DFT results

* six-coordinate site of α-AlF₃(011̄2), reaction Al* + 3 F* + 2 H(Me2amd)(g) → Al vacancy + AlF(Me2amd)2(g) + 2 HF(g) (Me2amd = N,N'-dimethylacetamidinate) at a top Al atom (originally bonded to 6 F), in-plane supercell area: 1.92 nm2: RPBE//r2SCAN+rVV10 (remark: r2SCAN+rVV10 missed its lab check on which materials etch) overall energy of reaction per atom etched 3.85 eV
* (101̄0) LaCl₃, reaction La* + 3 Cl* + HBr(g) → La vacancy + LaCl2Br(g) + HCl(g) at a top La atom (originally bonded to 8 Cl), in-plane supercell area: 1.96 nm2: HSE06-D3(BJ)//r2SCAN+rVV10 (remark: r2SCAN+rVV10 missed its lab check on which materials etch) overall energy of reaction per atom etched 5.03 eV
* fluorinated monoclinic ZrO2(-111), with 18.0 F per nm², reaction Zr* + 4 F* + 2 Sn(acac)2(g) → Zr vacancy + ZrF2(acac)2(g) + 2 SnF(acac)(g) at a top Zr atom (originally bonded to 6 F; already out on the surface, 6.4 Å from its lattice site), in a rebuilt form of the surface, 1.33 nm² cell: r2SCAN+rVV10 (remark: this method missed its lab check on which materials etch; the last uptake includes an O atom's return to its site; the surface has many rebuilt forms, and lower ones may exist; the surface is metastable, as it has a lower form) overall energy of reaction per atom etched 1.64 eV
* GaF3(01-12) with one added GaF3 unit, reaction Ga* + 3 F* + 3 SiI4(g) → GaI3(g) + 3 SiFI3(g) at the added Ga atom (originally bonded to 6 F), 2.01 nm² cell: RPBE//r2SCAN+rVV10 (remark: r2SCAN+rVV10 missed its lab check on which materials etch) overall energy of reaction per atom etched -2.19 eV
* (111) CaF₂, reaction Ca* + 2 F* + CH3OH(g) → Ca vacancy + CaF(OCH3)(g) + HF(g) at a top Ca atom (originally bonded to 7 F), in-plane supercell area: 1.52 nm2: HSE06-D3(BJ)//r2SCAN+rVV10 (remark: r2SCAN+rVV10 missed its lab check on which materials etch) overall energy of reaction per atom etched 7.09 eV
* HfF₄(100) with one added HfF₄ unit, reaction Hf* + 4 F* + 2 CO(g) → HfF4(CO)2(g) at the added Hf atom (originally bonded to 6 F), in-plane supercell area: 1.52 nm2: ωB97M-V//r2SCAN+rVV10 (remark: not checked against measurements) overall energy of reaction per atom etched 1.60 eV
* bulk MnCl2 (space group R-3m), etch reaction MnCl2(s) + HI(g) → MnClI(g) + HCl(g): ωB97M-V//r2SCAN+rVV10 (remark: only r2SCAN+rVV10 has a lab check's verdict) overall energy of reaction per atom etched 2.33 eV
* (110) NiF₂, reaction Ni* + 2 F* + H2(g) → Ni vacancy + NiHF(g) + HF(g) at a top Ni atom (originally bonded to 5 F), in-plane supercell area: 1.20 nm2: rev-vdW-DF2//r2SCAN+rVV10 (remark: r2SCAN+rVV10 missed its lab check on which materials etch; a structure isn't fully relaxed; its electronic state is in doubt) overall energy of reaction per atom etched 5.19 eV
* ScF₃(100) slab at its fivefold-coordinated site, reaction Sc* + 3 F* + 2 CH3COOH(g) → Sc vacancy + ScF(CH3COO)2(g) + 2 HF(g) at a top Sc atom (originally bonded to 5 F), in-plane supercell area: 1.62 nm2: ωB97M-V//r2SCAN+rVV10 (remark: r2SCAN+rVV10 missed its lab check on which materials etch; includes a rearrangement of the surface; the vacancy's form may be peculiar to r2SCAN+rVV10) overall energy of reaction per atom etched 4.83 eV
* chlorinated monoclinic HfO₂(1̄11) surface at a Cl coverage of 9.2 nm⁻², reaction Hf* + 4 Cl* + 2 NH3(g) → Hf vacancy + HfCl2(NH2)2(g) + 2 HCl(g) at a top Hf atom (originally bonded to 4 O and 3 Cl), in-plane supercell area: 1.31 nm2: r2SCAN+rVV10 (remark: this method missed its lab check on which materials etch; includes the strain of a crowded layer; may include a rearrangement of the surface) overall energy of reaction per atom etched 3.44 eV
* BaF₂ (bulk) (space group Fm-3m), etch reaction BaF2(s) + 2 CH4(g) → Ba(CH3)2(g) + 2 HF(g): ωB97M-V//r2SCAN+rVV10 (remark: only r2SCAN+rVV10 has a lab check's verdict) overall energy of reaction per atom etched 9.90 eV
* (0001) LaF₃, reaction La* + 3 F* + 3 NH3(g) → La vacancy + La(NH2)3(g) + 3 HF(g) at a top La atom (originally bonded to 9 F), in-plane supercell area: 1.33 nm2: ωB97M-V//r2SCAN+rVV10 (remark: r2SCAN+rVV10 missed its lab check on which materials etch) overall energy of reaction per atom etched 11.16 eV
* fluorinated bixbyite In2O3(111), with 3.4 F per nm², reaction In* + 3 F* + 2 PEt3(g) → In vacancy + InF3(PEt3)2(g) at a top In atom (originally bonded to 3 O and 3 F), 1.78 nm² cell: HSE06-D3(BJ)//r2SCAN+rVV10 (remark: not checked against measurements) overall energy of reaction per atom etched 3.14 eV
* MgF₂ (bulk) (space group P42/mnm), etch reaction MgF2(s) + 2 THF(g) → MgF2(THF)2(g): RPBE//r2SCAN+rVV10 (remark: only r2SCAN+rVV10 has a lab check's verdict) overall energy of reaction per atom etched 1.39 eV
* ZrF₄ (bulk) (space group C2/c), etch reaction ZrF4(s) + 3 Hacnac(g) → ZrF(acnac)3(g) + 3 HF(g) (acnac = 4-iminopent-2-en-2-olate): rev-vdW-DF2//r2SCAN+rVV10 (remark: only r2SCAN+rVV10 has a lab check's verdict) overall energy of reaction per atom etched 2.55 eV
* PdCl₂ (bulk) (space group Pnnm), etch reaction PdCl2(s) + 2 Hhfac(g) → Pd(hfac)2(g) + 2 HCl(g): RPBE//r2SCAN+rVV10 (remark: only r2SCAN+rVV10 has a lab check's verdict) overall energy of reaction per atom etched 0.51 eV